First-principles data

## N replacing O, plus added H, near the interface of an amorphous Al2O3 layer on amorphous In3GaZn2O8, in the amorphous In3GaZn2O8, 2.4 Å away from interface 1
HSE06 hybrid DFT results
remark: one site in one model; the passivant doesn't stay bonded at the defect; this method missed its lab check
a_iso (14N, atom with the most spin, q = +1): 32.8 MHz

## N_O defect near the interface of SiO2 with the polar faces of Al0.25Ga0.75N, a-SiO2/Al0.25Ga0.75N(000-1) N-face, interface 2, 5.5 Å into the a-SiO2, site bonded to 2 Si
HSE06 hybrid DFT results
remark: one site in one model; this method missed its lab check
a_iso (14N, atom with the most spin, q = 0): 24.2 MHz

## gallium vacancy near the interface of Al2SiO5 with the (0001) surface of GaN, 0.8 Å into the GaN from interface 1 (Ga-face (0001) GaN against Al2SiO5), site bonded to 3 N + 1 O
HSE06 hybrid DFT results
remark: one site in one model; the defect moves or rebonds away from this site; this method missed its lab check
a_iso (14N, atom with the most spin, q = +4): 36.1 MHz

## Ga vacancy point defect near the junction of GaN(0001) and Al0.5Ga0.5N lattice-coherent with it in the plane, 3.5 Å into Al0.5Ga0.5N from interface 2, N-face GaN (000-1) / Al0.5Ga0.5N, 4-fold N coordination
HSE06 hybrid DFT results
remark: one site in one model; this method missed its lab check
a_iso (14N, atom with the most spin, q = -1): 15.7 MHz